Calculated properties

| Crystal | Symmetry | Case | Method | Remark | Result |
|---|---|---|---|---|---|
| CdTe:Cl (F-43m, N_Cl = 9.0×10²⁰ cm⁻³, 6.25% of Te sites) | - | periodic dopant array, charge state q = 0, cell fixed to the undoped r2SCAN+rVV10 lattice, no SOC | HSE06 on r2SCAN geometries | not checked against measurements; the Fermi level is uncertain; the sampled k-points may miss some valleys | ε_F − ε_c 1.169 eV |
| additional Ar atom in a-TaN | - | in one cell, at the highest saddle of the easiest endless path, with nearby atoms Ta 2.41, Ta 2.43, N 2.45, Ta 2.47, N 2.48, N 2.56, Ta 2.57, N 2.60 Å away, without zero-point energy | PBEsol on rescaled r2SCAN geometries | not checked against measurements; a saddle's energy may be too low, if the glass itself settled; for H in metallic glasses such barriers are mostly above the measured ones; a learned potential made the glass | Q_perm per atom, from Ar gas 8.28 eV; activation energy for diffusion Q_d 5.26 eV |
| hydroxyl-covered monoclinic HfO2(-111) with OH densities of 2.3 nm⁻² (terminal) and 2.3 nm⁻² (bridging) | - | C atom (in C5CrO5; bonded to O and Cr; C-O 1.15 Å, C-Cr 1.84 Å) of the adsorbed product of the step Cr(CO)6 → Cr(CO)5* + CO, adsorbed at a surface density of 0.76 × 10¹⁴ per cm² | HSE06 ΔSCF on r2SCAN+rVV10 geometries | not checked against measurements; the product may have lower forms; less sure, as electrons probably drifted into a level that the hole pulls down | ΔE_B(C 1s) referenced to gas-phase Cr(CO)6 (C bonded to O and Cr) -1.72 eV |
| the aqueous cleavage of the Si-Si bond of Si(OH)-Si at a corner of a ten-atom cage cut from silicon and capped with H, as on a (111) face (a cluster model of silicon) by HF2⁻ with NH4⁺ | - | 3 further explicit waters, etchant at 1 mol/L, its parts already together, associative path | PBE0-D3(BJ)/SMD//B3LYP-D4 | this method missed its lab check | Gibbs energy change ΔG for forming the prereaction complex from the separated reactants at 25 °C 10.3 kJ mol⁻¹; Gibbs energy of activation Δ‡G for TS1 measured from the isolated reactants (formation of the Si-F bond, 25 °C) 58.5 kJ mol⁻¹; Gibbs free energy at 25 °C of adduct intermediate Int1 referenced to the infinitely separated reactants 47.6 kJ mol⁻¹; relative free energy of the bond-cleaved second intermediate bearing a new group on its center (25 °C, sum of isolated reactants set to zero) 59.6 kJ mol⁻¹; G(TS3, 2 H transfers) − ΣG(isolated reactants) at 25 °C 75.1 kJ mol⁻¹; G(product complex) − G(separated reactants) at 25 °C -41.0 kJ mol⁻¹ |
| otherwise H-terminated AlN(0001) | - | reaction SiH3* + H* → SiH4(g) (recombinative desorption) at two neighbouring top atoms (Al-SiH3 and Al-H), H adatoms at 0.75 per surface atom, 1.00 nm² cell | RPBE//r2SCAN+rVV10 | not checked against measurements | reaction energy to the separated products 2.24 eV |
| oxidation of the Si-H bond in the SiGe cluster model SiH(GeH3)(OH)-H by aqueous peracetic acid | - | 1 M etchant, +3 explicit H2O, multi-step oxidation | PBE0-D3(BJ)/SMD//B3LYP-D4 | this method missed its lab check; the change with temperature is unreliable | per-bond log10 TST rate (rate in s⁻¹) for 1 M etchant at T = 80 °C -1.8 |
| clean Cu(100) surface | - | C atom (bonded to 3 H and Si; one of 2 alike) of intact adsorbed SiMe2(NMe2)2, adsorbed at a surface density of 0.99 × 10¹⁴ per cm² | RPBE ΔSCF on r2SCAN+rVV10 geometries | its lab check passed, but had no case like this; the hole is probably overscreened in this small cell | E_B(C 1s) (E_F = 0, calibrated to one experimental line) 284.86 eV |
| gaseous ethylene glycol | - | O atom (bonded to H and C; O-C 1.43 Å), free molecule | all-electron r2SCAN ΔSCF on r2SCAN+rVV10 geometries | - | ΔE_B(O 1s) relative to O bound to 2 H in H2O(g) -0.71 eV |
| dissociation of adsorbed Mo((CH3)3CN)2Cl2 into Mo((CH3)3CN)2Cl* plus Cl* on molybdenum ((110) facet) preloaded with 11.4 O per square nanometre | - | A = 1.75 nm² | harmonic transition-state theory on rev-vdW-DF2 | this method missed its lab check on clean surfaces' barriers; the layer has a lower arrangement that the search missed; the barrier may be too high, as the path starts above the reactants' lowest state; the layer rearranges into a higher form than its reference, and a lower one may exist; may be too fast, as any rise to the separated fragments isn't counted | log10 γ (reaction probability per gas-phase collision with the surface, no blocking by the layer, 300 °C) -0.1 |
| wurtzite GaN | P63mc | Nb on Ga's site, charge 0, spin 1, about C3v symmetry, nucleus: Ga with 4 N at 1.94 to 1.97 Å, 3.09 Å from the atom with the most spin, mean of 3 alike | DD-PBE0 on HSE06 geometries | the isotropic part lacks core polarization | ⁶⁹Ga isotropic hyperfine coupling 60.4 MHz; ⁶⁹Ga anisotropic hyperfine parameter b (A∥ = a + 2b) 1.54 MHz |
| bare Ru(0001) | - | band of the C-H stretch of CH3 bonded to Si (the higher in wavenumber of 2 such; one mode per cell) at the reacting site after the step SiMe3* → SiMe2* + Me* (earlier: SiMe3(NMe2) dissociates at its bond to NMe2), 1.0 nm² cell | GGA-PBEsol | such values missed their lab check in r2SCAN+rVV10; the product may have lower forms | ω_harm 2958 cm-1 |
| silanol-terminated SiO2 (α-cristobalite, (101) face) with 4.9 single ≡Si–OH sites per nm² | - | C atom (in C12H14O3Y; bonded to H, 2 C and Y; one of 6 alike) of the adsorbed product of the step O-Y(MeCp)2* + O3 → O-Y(MeCp)(MeCpO3)* (earlier: Y(MeCp)3 binds at O-H and loses MeCp as MeCpH), adsorbed at a surface density of 0.61 × 10¹⁴ per cm² | r2SCAN+rVV10 | the product may have lower forms | bonded C–H distance 1.08 Å; min. C-C bond distance 1.41 Å; longest C–C bond 1.42 Å; bonded C–Y distance 2.61 Å; vertical offset Δz from the highest non-H atom of the pre-adsorption surface 1.9 Å |
| a Ga vacancy with added 2 H near the interface of Al2O3 on GaN(0001) | - | 0.8 Å into the GaN from interface 1, the Ga face, (0001), of GaN against Al2O3 | r²SCAN | one site in one model; includes a wider rearrangement of the stack; not checked against measurements | binding energy relative to 2 atomic H (positive if bound), E_F = E_VBM + E_g of GaN 7.73 eV |
| one adsorbed ruthenium atom at a step with a triangular microfacet (B type) on the (0001) surface of osmium | - | - | RPBE | the same calculation in r2SCAN+rVV10 missed its lab check on metal adatoms; functionals disagree on its spin | energy change on adsorbing a free atom at the step's foot (negative if bound) -5.461 eV |
| wurtzite BeO | P63mc | Ag on Be's site, with the pure elements as reservoirs | r2SCAN with HSE06 band edges | not converged with the cell's size; not checked against measurements | formation energy ΔE_f with the Fermi level at the center of the bandgap 8.03 eV; most stable charge state with the Fermi level at midgap -1 e |
| amorphous GeSe2 | - | reaction Se-Se + H2S → Se-SH + H-Se of one molecule with one Se-Se bond, lowest found in a search over such bonds | r2SCAN on r2SCAN+rVV10 geometries | barely checked against measurements; a learned potential made the glass; probably about 0.2 eV too low, to judge by coupled cluster on molecules; a higher saddle may lie on the way | energy of the transition state with respect to the separated reactants (free molecule and glass) 1.01 eV |
| GaF3(01-12) with one added GaF3 unit | - | reaction Ga(NH3)* + 3 F* → GaF3(NH3)(g) at the added Ga atom (originally bonded to 6 F), 2.01 nm² cell | ωB97M-V//r2SCAN+rVV10 | not checked against measurements | energy change on desorption of the etch product 2.88 eV |
| second TS in the H3O⁺-mediated acidic hydrolysis of the Si-O linkage of SiF3-OSiH3, a SiO2 cluster, in water | - | 2 further explicit waters, etchant at 1 mol/L, associative path; at this point: 2 H transfers | ωB97M-V/SMD//B3LYP-D4 | - | Si(central)–O(leaving) Wiberg index 0.51; partial charge on the central Si from IAO population analysis 2.04 e; q_IAO(leaving O) -0.95 e |
| amorphous oxide with a metal composition of In:Ga:Zn = 3:1:1 | - | Ga atom (bonded to 4 O; 3.53 Å from the defect) at an O vacancy (charge 0; the missing O was bonded to 2 In and 1 Ga; nearest metals In at 1.4 Å, Ga at 1.8 Å, In at 2.9 Å, In at 3.3 Å and Zn at 3.5 Å) | HSE06 on r2SCAN geometries | such values missed their lab check; a learned potential made the glass; includes a lasting rearrangement of the glass | NQCC C_Q for Ga-71 -15.4 MHz |
| h-BN | - | C_{N}-Mg_{B} complex, at the measured lattice, charge 0, atom: C with 2 B at 1.47 Å and 1 Mg at 2.11 Å, part of the defect | PBEsol ΔSCF on r2SCAN geometries | such values missed their lab check; less sure, as charge may have moved towards the hole | C 1s binding energy minus that of carbon substituting for nitrogen in charge state -1 3.32 eV |
| bilayer of PtSSe (S-Pt-Se from the bottom) on PtSSe (Se-Pt-S from the bottom) in AcB AcB stacking | - | stacking notation starts at the bottom, capitals mark anions | DFT-LDA | not checked against measurements | relative energy with respect to AcB CbA stacking -153.38 meV per unit cell; distance from the top atomic plane of the lower layer to the bottom atomic plane of the upper layer 2.113 Å; interlayer shear mode frequency in the rigid-layer approximation 39.6 cm-1; rigid-layer LBM frequency 43.1 cm-1 |
| ordered Hf0.5Zr0.5O2 | Pc, No. 7 | Cr_{Hf}, polar orthorhombic phase, Hf and Zr in alternate (001) planes, charge 0, spin 1, about C1 symmetry, nucleus: Hf with 7 O at 2.03 to 2.40 Å, 3.48 Å from the atom with the most spin | HSE | hardly checked against measurements for such a metal; the isotropic part lacks core polarization | ¹⁷⁷Hf principal hyperfine coupling constant (smallest in magnitude) 1.33 MHz; intermediate-magnitude principal value of the ¹⁷⁷Hf hyperfine tensor 1.50 MHz; largest-magnitude principal value of the ¹⁷⁷Hf hyperfine tensor 1.87 MHz |
| amorphous In-Ga-Zn oxide (In:Ga:Zn = 3:1:2) | - | O atom (bonded to 1 In, 1 Ga and 1 Zn; 3.32 Å from the defect) at an O vacancy (charge 0; the missing O was bonded to 1 In and 2 Zn; nearest metals Zn at 1.7 Å, Zn at 1.8 Å, In at 1.8 Å, In at 3.2 Å and Ga at 3.5 Å) | r²SCAN | not checked against measurements; a learned potential made the glass; with the core hole its sign may differ | initial-state oxygen 1s core-electron binding energy minus its mean value in the film without defects -0.07 eV; initial-state O 1s core-level binding energy shift relative to the same atom in the defect-free structure -0.01 eV |
| SiH3CH3(ads) on NiSi2(111) with Si termination and a precoverage of 15.6 Si/nm² | - | A = 1.15 nm² | rev-vdW-DF2 | - | q_Bader(ads) -0.03 e; change in surface work function after adsorption -0.11 eV; upper end of the adsorbate's harmonic vibrational spectrum 3024 cm-1 |
| fluorine-passivated Si(100)-2×1 surface with one fluorine atom on each dimer atom | - | etch step (*Si)2(*SiF)SiF + HF(g) → (*Si)2SiF2 + *SiHF (HF breaking the Si-Si dimer bond; biaxially strained by +2%), in-plane cell area of 1.23 nm² | rev-vdW-DF2//r2SCAN+rVV10 | r2SCAN+rVV10 missed its lab check on barriers | reaction barrier measured from the adsorbed initial state 1.45 eV |
| slab model of the monoclinic ZrO2 (-111) surface (P21/c, free-standing, 6 cation layers) | - | bare, doped with 1 Al for Zr and 1 F for O per 44 Å² cell, dopants in the middle layers | one-shot HSE06 on r2SCAN+rVV10 orbitals and geometries | not checked against measurements | incorporation energy per Al (corundum-type α-Al2O3 and HF → monoclinic ZrO2 and H2O) 0.544 eV per Al |
| SiHCl3 adsorbed on fluorinated rutile SnO2(110) with 4.7 terminal and 4.7 bridging F per nm² | - | coverage 0.78 per nm², reacted: split into SiF2Cl2 (with F2 from the surface, unbound) and HCl (unbound), 1 Si-H and 1 Si-Cl bonds opened and 1 Cl-H bond formed | rev-vdW-DF2//r2SCAN+rVV10 | not checked against measurements; electrons probably enter the slab's conduction band, so it's sensitive to the cell and method; depends on the slab's thickness; other products may be lower | adsorption energy of the reacted state relative to the gas-phase molecule (negative if exothermic) -1.85 eV |
| aqueous oxidation of the Ge-H bond in GeH3-H by H2O2 with HF | - | concerted oxidation pathway, 3 extra explicit waters, 1 mol L⁻¹ pre-associated etchant | ωB97M-V/SMD//B3LYP-D4 | this method missed its lab check; probably too high, as this functional overestimates saddles with a long O-O bond | electronic energy of the transition state relative to the separated reactants (Ge-O forms, H-O forms, Ge-H breaks and O-O breaks) 127.8 kJ/mol |
| pseudomorphic Si0.5Ge0.5/Si(001) | - | Si atom (bonded to 1 H at 1.71 Å and 4 Si at 2.33 to 2.53 Å; bonded to the added H; 6.3 Å into the Si from the interface) at interstitial H (charge -1; 7.3 Å into the Si from the interface) in a stack | r2SCAN ΔSCF on HSE06 geometries | atoms' shifts narrowly missed their lab check; one small model of the interface; the frozen core made Si's shifts 12% too large in test molecules; includes this model's interface dipole | Si 2p binding energy shift referenced to the average in the interior of defect-free Si0.5Ge0.5 -0.42 eV |
| hexagonal La2O3 | P-3m1 | Cu on La's site, net spin 1 μB at charge +1 and 0 μB at charge 0 | HSE | it has rearranged away from the named sites; the same atoms are lower as another defect | mass-weighted displacement ΔQ between charge states +1 and 0 3.72 amu^½ Å; max. atomic displacement, +1/0 0.21 Å |
| magnesium at the Σ19 (331)[1-10] symmetric tilt grain boundary in face-centered cubic aluminum | - | Al substitutional site, 1.3 Å off the boundary plane, 1 solute/0.87 nm² | r²SCAN | this method missed its lab check | solute segregation energy, referenced to a substitutional site in bulk Al (negative values favour segregation) 0.11 eV |
| cubic diamond (C) | - | N_{C}-Si_{C} complex, charge -1, Cs symmetry, local vibrational mode: the 2nd highest of 2 | RPBE at r2SCAN's lattice | - | harmonic vibrational wavenumber 1363 cm-1 |